Calculated properties

compound & space group & case & functional & remark & result \\
\hline
titanium disilicide (TiSi$_{2}$) & #63 & iridium diffusion via vacancies, Ti-site substitution plus Ti vacancy, a < c < b cell convention & PBEsol on r2SCAN geometries & not checked against measurements; activation energies built on it missed their lab check & migration energy along [100] 4.25 eV; upper bound on the migration barrier within the (010) plane 4.76 eV; upper bound on the migration barrier for three-dimensional diffusion 6.43 eV; E$_{saddle}$,max (solute hops) − E$_{min}$ (solute–vacancy pair) 4.27 eV \\
titanium diboride (TiB$_{2}$) & #191 & $\mathrm{Be_{i}}$ migration & optB86b-vdW on r2SCAN geometries & not checked against measurements & barrier to migration parallel to the (001) plane 0.44 eV; 3D migration barrier 1.23 eV; relative energy of the true interstitial configuration, referenced to the most stable configuration with the atom on a host site 0.15 eV; diffusion barrier between interstitial sites, excluding paths that rest on a host atom's site 0.29 eV \\
diffusion of the pair of substitutional Cl and a vacancy on Co sites along the coincidence interface of Si-terminated CoSi2(111) with β-Si3N4(0001) & - & matched at 4:1 surface cells, rotated by 0°, Si3N4 strained by -1.2% and -1.2% & DFT (r2SCAN) & this method missed its lab check; an idealized interface; depends on the coverage, as the cell is narrow & migration energy along [$\bar{1}$01] 2.89 eV; migration energy along [1$\bar{2}$1] 2.89 eV \\
Al$_{3}$Ni$_{2}$ & #164 & gallium diffusion via vacancies, on the Al sublattice, in a pair with one Al vacancy & RPBE on r2SCAN geometries & not checked against measurements; an upper bound; activation energies built on it missed their lab check & barrier to migration parallel to the (001) plane 0.72 eV; upper bound on the migration barrier for three-dimensional diffusion 1.01 eV; E$_{saddle}$,max (solute hops) − E$_{min}$ (solute–vacancy pair) 0.46 eV \\
IrAl & Pm-3m & Co migration by the vacancy mechanism, on Al's site, paired with a vacancy of Al & optB86b-vdW on r2SCAN geometries & not checked against measurements; activation energies built on it missed their lab check & 3D migration barrier 2.68 eV; E$_{saddle}$,max (solute hops) − E$_{min}$ (solute–vacancy pair) 2.68 eV \\
V2AlC & P63/mmc & La migration by the vacancy mechanism, on Al's site, paired with a vacancy of Al & RPBE on r2SCAN geometries & not checked against measurements; activation energies built on it missed their lab check & barrier to migration parallel to the (001) plane 1.23 eV; E$_{saddle}$,max (solute hops) − E$_{min}$ (solute–vacancy pair) 1.23 eV \\
zinc-blende ZnS & F-43m & As migration by the interstitial mechanism, path: the lowest for long-range travel, charge -1 & DFT (PBEsol) & not checked against measurements & E$_{mig}$ 0.44 eV \\
niobium mononitride (NbN) & #187 & gold diffusion via vacancies, on the N sublattice, in a pair with one N vacancy & optB86b-vdW on r2SCAN geometries & not checked against measurements; activation energies built on it missed their lab check & barrier to migration parallel to the (001) plane 3.34 eV; upper bound on the migration barrier for three-dimensional diffusion 4.20 eV; E$_{saddle}$,max (solute hops) − E$_{min}$ (solute–vacancy pair) 1.50 eV \\
diffusion of the N self-interstitial along the Σ13 (31-40) twin boundary in WC-type TaN & - & - & RPBE & not checked against measurements & migration energy along [0001] 1.70 eV; migration energy along [5$\bar{7}$20] 6.48 eV; minimum migration barrier over directions, relative to the bulk value -0.72 eV; migration barrier in the easiest direction minus the bulk's, plus the segregation energy -5.36 eV \\
hafnium diboride (HfB$_{2}$) & #191 & lanthanum diffusion via vacancies, on the Hf sublattice, in a pair with one Hf vacancy & DFT (r2SCAN) & not checked against measurements; activation energies built on it missed their lab check & barrier to migration parallel to the (001) plane 6.29 eV; upper bound on the migration barrier for three-dimensional diffusion 9.76 eV; E$_{saddle}$,max (solute hops) − E$_{min}$ (solute–vacancy pair) 3.44 eV \\
θ-Al2O3 & C2/m & Ta migration by the interstitial mechanism, path: the lowest for long-range travel along one line, charge +2 & DFT (r2SCAN) & not checked against measurements & E$_{mig}$ 1.67 eV \\
WC & P-6m2 & Pd migration by the interstitial mechanism & PBEsol on r2SCAN geometries & not checked against measurements & barrier to migration parallel to the (001) plane 1.65 eV; upper bound on the migration barrier for three-dimensional diffusion 3.98 eV; dissolution energy of Pd at the rate-limiting saddle point (reference: bulk palladium) 12.86 eV \\
hafnium (Hf) & #194 & palladium diffusion via vacancies, on the Hf sublattice, in a pair with one Hf vacancy & RPBE on r2SCAN geometries & not checked against measurements & barrier to migration parallel to the (001) plane 0.63 eV; upper bound on the migration barrier for three-dimensional diffusion 0.73 eV; E$_{saddle}$,max (solute hops) − E$_{min}$ (solute–vacancy pair) 0.63 eV; solute–vacancy binding enthalpy at 0 K (positive when the pair is bound) 0.06 eV \\
diffusion of the pair of substitutional C and a vacancy on Si sites in bulk tetragonal WSi2 & - & - & RPBE & the same calculation in r2SCAN missed its lab check & E$_{mig}$ 1.79 eV \\
RhSi & Pnma & Ta migration by the vacancy mechanism, on Rh's site, paired with a vacancy of Rh, axes b < a < c & optB86b-vdW on r2SCAN geometries & not checked against measurements; an upper bound; activation energies built on it missed their lab check & migration energy along [010] 2.73 eV; upper bound on the migration barrier within the (001) plane 2.93 eV; upper bound on the migration barrier for three-dimensional diffusion 3.29 eV; E$_{saddle}$,max (solute hops) − E$_{min}$ (solute–vacancy pair) 2.05 eV \\
AlSc & #221 & platinum diffusion via vacancies, on the Al sublattice, in a pair with one Al vacancy & optB86b-vdW on r2SCAN geometries & not checked against measurements; the whole cell distorts, so it may depend on the cell's size; an upper bound; activation energies built on it missed their lab check & 3D migration barrier 2.58 eV; E$_{saddle}$,max (solute hops) − E$_{min}$ (solute–vacancy pair) 2.23 eV \\
Au & Fm-3m & Cu migration by the vacancy mechanism, on Au's site, paired with a vacancy of Au & optB86b-vdW on r2SCAN geometries & not checked against measurements & 3D migration barrier 0.57 eV; E$_{saddle}$,max (solute hops) − E$_{min}$ (solute–vacancy pair) 0.57 eV; solute–vacancy binding enthalpy at 0 K (positive when the pair is bound) 0.01 eV \\
diffusion of the interstitial B along the Σ3 (111)[1-10] symmetric tilt grain boundary in CsCl-type NiAl & - & - & DFT (r2SCAN) & not checked against measurements & migration energy along [1$\bar{1}$0] 0.46 eV; migration energy along [11$\bar{2}$] 0.46 eV; minimum migration barrier over directions, relative to the bulk value 0.21 eV; migration barrier in the easiest direction minus the bulk's, plus the segregation energy -1.28 eV \\
quartz-type germania & - & interstitial vanadium diffusion, path: the lowest for long-range travel along one line, charge +2 & DD-r2SCAN & not checked against measurements & E$_{mig}$ 0.38 eV \\
molybdenum phosphide (MoP) & #187 & silicon diffusion via vacancies, on the Mo sublattice, in a pair with one Mo vacancy & optB86b-vdW on r2SCAN geometries & not checked against measurements; a structure wasn't relaxed in its final electronic state; activation energies built on it missed their lab check & barrier to migration parallel to the (001) plane 3.55 eV; upper bound on the migration barrier for three-dimensional diffusion 4.43 eV; E$_{saddle}$,max (solute hops) − E$_{min}$ (solute–vacancy pair) 3.55 eV \\
rhodium metal (Rh) & #225 & bismuth diffusion via vacancies, on the Rh sublattice, in a pair with one Rh vacancy & optB86b-vdW on r2SCAN geometries & not checked against measurements & 3D migration barrier 1.99 eV; E$_{saddle}$,max (solute hops) − E$_{min}$ (solute–vacancy pair) 0.71 eV; solute–vacancy binding enthalpy at 0 K (positive when the pair is bound) 0.68 eV \\
tungsten semicarbide (W$_{2}$C) & #162 & $\mathrm{Mg_{i}}$ migration & PBEsol on r2SCAN geometries & not checked against measurements & barrier to migration parallel to the (001) plane 1.21 eV; 3D migration barrier 2.28 eV; dissolution energy of Mg at the rate-limiting saddle point (reference: bulk magnesium) 6.89 eV \\
RuAl & Pm-3m & In migration by the vacancy mechanism, on Ru's site, paired with a vacancy of Ru & optB86b-vdW on r2SCAN geometries & not checked against measurements; an upper bound; activation energies built on it missed their lab check & 3D migration barrier 2.35 eV; E$_{saddle}$,max (solute hops) − E$_{min}$ (solute–vacancy pair) 1.87 eV \\
zirconium monocarbide (ZrC) & #225 & $\mathrm{Co_{i}}$ migration & HSE06 on r2SCAN geometries & not checked against measurements; a hybrid on so coarse a k-mesh is unreliable in a metal & 3D migration barrier 1.07 eV \\
Mo2C & Pbcn & Rh migration by the interstitial mechanism, axes a < c < b & RPBE on r2SCAN geometries & not checked against measurements & migration energy along [001] 0.97 eV; 3D migration barrier 1.48 eV; dissolution energy of Rh at the rate-limiting saddle point (reference: bulk rhodium) 5.84 eV \\
bromellite (beryllia) & - & oxygen-vacancy-assisted migration of oxygen-site carbon, path: the lowest for long-range travel within one plane, charge -2 & DFT (r2SCAN) & not checked against measurements & E$_{mig}$ 5.29 eV \\
N$_{3}$Nb$_{4}$ & #139 & palladium diffusion via vacancies, on the Nb sublattice, in a pair with one Nb vacancy & RPBE on r2SCAN geometries & not checked against measurements; activation energies built on it missed their lab check & barrier to migration parallel to the (001) plane 3.35 eV; upper bound on the migration barrier for three-dimensional diffusion 3.77 eV; E$_{saddle}$,max (solute hops) − E$_{min}$ (solute–vacancy pair) 1.63 eV \\
titanium monosilicide (TiSi) & #62 & rhenium diffusion via vacancies, substituting for Ti, with an Ti vacancy partner, cell setting b < c < a & PBEsol on r2SCAN geometries & not checked against measurements; activation energies built on it missed their lab check & migration energy along [010] 3.61 eV; upper bound on the migration barrier for three-dimensional diffusion 3.76 eV; E$_{saddle}$,max (solute hops) − E$_{min}$ (solute–vacancy pair) 3.61 eV \\
titanium monocarbide (TiC) & #225 & rhodium diffusion via vacancies, on the C sublattice, in a pair with one C vacancy & DFT (r2SCAN) & not checked against measurements; activation energies built on it missed their lab check & 3D migration barrier 2.63 eV; E$_{saddle}$,max (solute hops) − E$_{min}$ (solute–vacancy pair) 2.63 eV \\
diniobium nitride (Nb$_{2}$N) & #162 & $\mathrm{Zn_{i}}$ migration & RPBE on r2SCAN geometries & not checked against measurements & barrier to migration parallel to the (001) plane 1.38 eV; 3D migration barrier 2.85 eV; dissolution energy of Zn at the rate-limiting saddle point (reference: bulk zinc) 6.05 eV; relative energy of the true interstitial configuration, referenced to the most stable configuration with the atom on a host site 0.19 eV; diffusion barrier between interstitial sites, excluding paths that rest on a host atom's site 1.19 eV \\
hafnium monocarbide (HfC) & #225 & $\mathrm{Sb_{i}}$ migration & optB86b-vdW on r2SCAN geometries & not checked against measurements & 3D migration barrier 4.52 eV; dissolution energy of Sb at the rate-limiting saddle point (reference: bulk antimony) 14.16 eV; relative energy of the true interstitial configuration, referenced to the most stable configuration with the atom on a host site 3.12 eV; diffusion barrier between interstitial sites, excluding paths that rest on a host atom's site 1.40 eV \\
MoC & P-6m2 & Sn migration by the vacancy mechanism, on Mo's site, paired with a vacancy of Mo & PBEsol on r2SCAN geometries & not checked against measurements; activation energies built on it missed their lab check & barrier to migration parallel to the (001) plane 4.08 eV; upper bound on the migration barrier for three-dimensional diffusion 4.22 eV; E$_{saddle}$,max (solute hops) − E$_{min}$ (solute–vacancy pair) 1.96 eV \\